First-principles data

[BEEF-vdW on rev-vdW-DF2 geometries] Cu(100) (clean surface), ordered monolayer of the carboxylic acid C9H18O2 (R-COOH → RCOO* + ½ H2, R = octyl), surface density 3.94 molecules per nm², 1 in each cell (remark: this kind of calculation missed its lab check; such changes were mostly too negative): work-function modification Δϕ due to the coating = -0.72 eV